First-principles data

AlB2As3 (space group I-4m2) was studied in r²SCAN (remark: without LO-TO splitting), where its highest Γ-point phonon frequency equals 656 cm-1.